DFT results

PBEsol ΔSCF on r2SCAN+rVV10 geometries predicts that an F atom (bonded to Si, and to Hf of the surface; F-Si 1.68 Å, F-surface Hf 2.32 Å) of intact adsorbed SiF4 on bare monoclinic-phase HfO2 (-111) substrate (surface coverage 0.76 nm⁻²) (remark: not checked against measurements; at best metastable, as a reacted form is lower) has a F 1s binding energy minus that of F bonded to Si in gaseous SiF4 of -2.56 eV.